At the r2SCAN+rVV10 level, a surface Al atom (bonded to F and 4 O, and to Cl of the adsorbate; 1.8 Å below the adsorbate-free surface's top heavy atom) beside intact adsorbed HCl on a-Al2O3 with F coverage of 7.2 nm⁻² (coverage 0.90 per nm²) (remark: one small patch, and a learned potential made the glass; the surface is metastable, as it has a lower form; a bond of the surface opens) shows a bond length Al-F of 1.81 Å, a shortest bond length Al-O of 1.83 Å, a longest bond length Al-O of 2.09 Å and a bond length Al-Cl (to the adsorbate) of 2.48 Å. At the r2SCAN+rVV10 level, a surface Al atom (bonded to F and 3 N; 1.8 Å below the surface's top heavy atom; one of 6 alike) of AlN(0001), with three F for every four top Al atoms (remark: the slab has an unscreened polarization field) shows a bond length Al-F of 1.84 Å, a shortest bond length Al-N of 1.85 Å and a longest bond length Al-N of 1.91 Å.